Calculated properties

According to r²SCAN, IrAg [P-6m2] has a density of states within about 0.2 eV of the Fermi energy of 1.136 states/eV per atom.
According to GGA-PBE, ZrTiGeSi3 [C2] (ε_biax = -3% in the (001) plane) has a density of states within about 0.2 eV of the Fermi energy of 0.363 states/eV per atom, an E_strain of 27.92 meV per atom and a direction-averaged in-plane stress σip (positive for tension) of -10.01 GPa.